{"formula": "otherwise bare Si(001)-2×1", "case": "band of the symmetric Si-H stretch of SiH2 bonded to two Si (one mode per cell) at the reacting site before the step SiH2* → Si* + H2(g) (bridging the two atoms of one dimer (Si and Si)), 2.4 nm² cell", "xc": "PBEsol", "vibrational frequency in the harmonic approximation [cm⁻¹]": 2120}
{"formula": "amorphous SiO2 slab bearing 4.1 OH per square nanometer of surface", "case": "band of the bend of CH bonded to two C and Hf (mixed with the C-C stretch of CH bonded to two C and Hf; the highest in wavenumber of 6 such; 2 modes per cell) at the reacting site after the step O-H* + O-Hf(C5H5)(NMe2)2* → (O)2Hf(C5H5)(NMe2)* + HNMe2 (earlier: HfCp(NMe2)3 binds at O-H and loses NMe2 as HNMe2), 1.5 nm² cell", "xc": "rev-vdW-DF2", "remark": "such values missed their lab check in r2SCAN+rVV10; one small patch, and a learned potential made the glass; the product may have lower forms", "intensity-weighted band center in the harmonic approximation [cm⁻¹]": 1427}
{"formula": "β-Si3N4(0001) with NH2 and NH coverages of 6.0 and 6.0 nm⁻²", "case": "band of the C-H stretch of CH3 bonded to N (the higher in wavenumber of 2 such; 2 modes per cell) at the reacting site after the step N-H* + SiMe3(NMe2) → N-SiMe2(NMe2)* + CH4, 1.5 nm² cell", "xc": "r2SCAN+rVV10", "remark": "such values missed their lab check in r2SCAN+rVV10; the product may have lower forms", "intensity-weighted band center in the harmonic approximation [cm⁻¹]": 2990, "0→1 transition wavenumber (Morse oscillator estimate) [cm⁻¹]": 2863, "harmonic wavenumber ν̃ of the deuterated analogue (D instead of H) [cm⁻¹]": 2207}
{"formula": "4H-SiC", "sg": "P63mc", "case": "S on C's site next to interstitial H, 4H polytype, charge +1, Cs symmetry, local vibrational mode: the 3rd highest of 3", "xc": "RPBE at r2SCAN's lattice", "vibrational frequency in the harmonic approximation [cm⁻¹]": 1278}
{"formula": "HfO2(-111) (monoclinic, hydroxylated, terminal OH 2.3/nm², bridging OH 2.3/nm²)", "case": "band of the umbrella of CH3 bonded to Si (2 modes per cell) at the reacting site after the step O-H* + SiMe2(NMe2)2 → O-SiMe2(NMe2)* + HNMe2, 1.3 nm² cell", "xc": "r2SCAN+rVV10", "remark": "such values missed their lab check in r2SCAN+rVV10; the product may have lower forms", "intensity-weighted band center in the harmonic approximation [cm⁻¹]": 1260, "harmonic wavenumber ν̃ of the deuterated analogue (D instead of H) [cm⁻¹]": 1003}
{"formula": "gaseous NH2", "case": "name: amino radical", "xc": "ωB97X-D3(BJ)", "mode 1 harmonic frequency (3 modes sorted low to high) [cm⁻¹]": 1538, "mode 2 harmonic frequency (3 modes sorted low to high) [cm⁻¹]": 3392, "mode 3 harmonic frequency (3 modes sorted low to high) [cm⁻¹]": 3484}
{"formula": "zinc monoxide", "case": "Na_Zn-H_i associate, charge 0, Cs symmetry, local vibrational mode: the 3rd highest of 4, a bend or wag of H across its bond to O", "xc": "r2SCAN", "vibrational frequency in the harmonic approximation [cm⁻¹]": 840, "harmonic frequency with the defect's H replaced by D [cm⁻¹]": 621}
{"formula": "OH/H-terminated Ge(100)-(2×1) (one of each per dimer, all OH on the same side of the dimer row)", "case": "band of the antisymmetric deformation of CH3 bonded to N (12 modes per cell) at the reacting site after the step O-H* + Hf(NMe2)4 → O-Hf(NMe2)3* + HNMe2, 1.3 nm² cell", "xc": "r2SCAN+rVV10", "remark": "the product may have lower forms", "intensity-weighted band center in the harmonic approximation [cm⁻¹]": 1480, "harmonic wavenumber ν̃ of the deuterated analogue (D instead of H) [cm⁻¹]": 1064}
{"formula": "alpha-aluminium oxide", "case": "C_Al-Ge_Al associate, charge +2, C3 symmetry, local vibrational mode: the highest of 2, 2-fold degenerate", "xc": "PBEsol at r2SCAN's lattice", "remark": "its lab check passed, but had no case like this", "vibrational frequency in the harmonic approximation [cm⁻¹]": 1391}
{"formula": "gaseous TeO2Cl⁻", "case": "singlet, anion of: chlorodioxotellurium", "xc": "ωB97X-D3(BJ)", "mode 1 harmonic frequency (6 modes sorted low to high) [cm⁻¹]": 162, "mode 2 harmonic frequency (6 modes sorted low to high) [cm⁻¹]": 194, "mode 3 harmonic frequency (6 modes sorted low to high) [cm⁻¹]": 283, "mode 4 harmonic frequency (6 modes sorted low to high) [cm⁻¹]": 308, "mode 5 harmonic frequency (6 modes sorted low to high) [cm⁻¹]": 874, "mode 6 harmonic frequency (6 modes sorted low to high) [cm⁻¹]": 875}
{"formula": "indium gallium zinc oxide", "sg": "P2/m, #10", "case": "N_O-Si_Ga associate, Ga and Zn ordered in rows, charge 0, C1 symmetry, local vibrational mode: the highest of 4, shared by the defect's N and Si", "xc": "RPBE at r2SCAN's lattice", "remark": "its lab check passed, but had no case like this", "vibrational frequency in the harmonic approximation [cm⁻¹]": 915}
{"formula": "Si2N2O", "sg": "Cmc21", "case": "B on Si's site, charge -1, C1 symmetry, local vibrational mode: the 3rd highest of 3, in a phonon gap", "xc": "r2SCAN", "remark": "its lab check passed, but had no case like this; may lie within the host's longitudinal optical band", "vibrational frequency in the harmonic approximation [cm⁻¹]": 788, "harmonic vibrational frequency with the defect's ¹¹B replaced by ¹⁰B [cm⁻¹]": 805}